First-principles data

Crystal  System  Method  Remark  Result
amorphous Ga2O3  Ga atom (bonded to 4 O; 3.56 Å from the defect) at interstitial H (charge -1; as a hydroxyl; nearest metals Ga at 2.4 Å, Ga at 2.6 Å, Ga at 2.6 Å, Ga at 2.7 Å and Ga at 2.8 Å)  HSE06 on r2SCAN geometries  such values missed their lab check; a learned potential made the glass; metals trap two of the electrons; includes a lasting rearrangement of the glass  nuclear quadrupole coupling constant C_Q of ⁷¹Ga 5.2 MHz
amorphous In-Ga-Zn oxide (In:Ga:Zn = 1:4:1)  Ga atom (bonded to 5 O at 1.83 to 2.17 Å) (the higher in coupling of 2 such), defect-free, quenched sample 7  r2SCAN  such values missed their lab check; a learned potential made the glass  nuclear quadrupole coupling constant C_Q of ⁷¹Ga 21.5 MHz; EFG tensor asymmetry 0.69
amorphous phase of In-Ga-Zn-O with 2:1:3 cation stoichiometry  Ga atom (bonded to 4 O at 1.86 to 1.88 Å), defect-free, quenched sample 6  HSE06 on r2SCAN geometries  such values missed their lab check; a learned potential made the glass  nuclear quadrupole coupling constant C_Q of ⁷¹Ga 10.3 MHz
amorphous Ga-Zn oxide (Ga:Zn = 5:1)  Ga atom (bonded to 5 O; 3.46 Å from the defect) at an O vacancy holding one H (charge -1; as H on metal; the missing O was bonded to 3 Ga; nearest metals Ga at 1.8 Å, Ga at 1.8 Å, Ga at 2.5 Å, Ga at 3.4 Å and Ga at 3.7 Å)  LAK on r2SCAN geometries  such values missed their lab check; a learned potential made the glass; metals trap two of the electrons  nuclear quadrupole coupling constant C_Q of ⁷¹Ga -12.1 MHz
amorphous InGaO_x (In/Ga = 2/1)  Ga atom (neighbours O at 1.83, 1.86, 2.08 and 2.11 Å; H at 1.54 Å; nearest metal In at 3.20 Å; 1.54 Å from the defect) at an O vacancy holding two H (charge 0; as two H on metals; the missing O was bonded to 1 In and 2 Ga; nearest metals Ga at 1.9 Å, Ga at 2.0 Å, In at 2.5 Å, In at 3.1 Å and In at 3.3 Å)  r2SCAN  such values missed their lab check; a learned potential made the glass  nuclear quadrupole coupling constant C_Q of ⁷¹Ga -35.3 MHz; EFG tensor asymmetry 0.66
amorphous InGaO_x (In/Ga = 1/5)  Ga atom (bonded to 4 O; 4.00 Å from the defect) at an O vacancy (charge +2; the missing O was bonded to 1 In and 2 Ga; nearest metals Ga at 2.1 Å, Ga at 2.3 Å, In at 2.4 Å, Ga at 3.1 Å and Ga at 3.2 Å)  HSE06 on r2SCAN geometries  such values missed their lab check; a learned potential made the glass; includes a lasting rearrangement of the glass  nuclear quadrupole coupling constant C_Q of ⁷¹Ga -13.3 MHz
amorphous phase of In-Ga-Zn-O with 1:3:2 cation stoichiometry  Ga atom (bonded to 4 O at 1.82 to 1.86 Å) (the 3rd highest in coupling of 3 such), defect-free, quenched sample 8  HSE06 on r2SCAN geometries  such values missed their lab check; a learned potential made the glass  nuclear quadrupole coupling constant C_Q of ⁷¹Ga -9.1 MHz
low-density amorphous InGaZnO4 (5.24 g/cm³)  Ga atom (bonded to 4 O; 3.85 Å from the defect) at interstitial H (charge +1; as a hydroxyl; nearest metals Ga at 2.4 Å, In at 2.6 Å, Zn at 2.7 Å, Ga at 2.9 Å and Zn at 3.4 Å)  r2SCAN  such values missed their lab check; a learned potential made the glass  nuclear quadrupole coupling constant C_Q of ⁷¹Ga 14.1 MHz; EFG tensor asymmetry 0.55
amorphous phase of In-Ga-Zn-O with 3:2:1 cation stoichiometry  Ga atom (bonded to 4 O; 3.49 Å from the defect) at interstitial H (charge -1; as H on metal; nearest metals Zn at 1.8 Å, In at 1.8 Å, In at 2.7 Å, Zn at 3.3 Å and Zn at 3.3 Å)  HSE06 on r2SCAN geometries  such values missed their lab check; a learned potential made the glass; usually not the lowest form at this charge  nuclear quadrupole coupling constant C_Q of ⁷¹Ga 15.8 MHz
amorphous InGaO_x (In/Ga = 1/2)  Ga atom (bonded to 4 O; to 5 O without the defect; 3.21 Å from the defect) at interstitial H (charge -1; as H on metal; nearest metals Ga at 1.7 Å, In at 1.9 Å, Ga at 3.1 Å, Ga at 3.2 Å and In at 3.2 Å)  r2SCAN  such values missed their lab check; a learned potential made the glass; usually not the lowest form at this charge; includes a lasting rearrangement of the glass  nuclear quadrupole coupling constant C_Q of ⁷¹Ga -13.1 MHz; EFG tensor asymmetry 0.69
amorphous In-Ga-Zn oxide (In:Ga:Zn = 1:1:2)  Ga atom (bonded to 4 O; 3.85 Å from the defect) at an O vacancy with one H 4.3 Å away (charge -1; as H on metal; the missing O was bonded to 2 In and 2 Zn; the metals nearest to the vacant site are In at 1.7 Å, Zn at 1.9 Å, Zn at 2.0 Å, Zn at 2.6 Å and Zn at 3.3 Å)  LAK on r2SCAN geometries  such values missed their lab check; a learned potential made the glass; it may ionize in a larger cell; metals trap two of the electrons, and in HSE06 such forms are almost never as stable as charge +1; includes a lasting rearrangement of the glass  nuclear quadrupole coupling constant C_Q of ⁷¹Ga 22.0 MHz
amorphous In-Ga-Zn oxide (In:Ga:Zn = 2:3:1)  Ga atom (bonded to 4 O at 1.81 to 1.88 Å), defect-free, quenched sample 6  HSE06 on r2SCAN geometries  such values missed their lab check; a learned potential made the glass  nuclear quadrupole coupling constant C_Q of ⁷¹Ga 11.0 MHz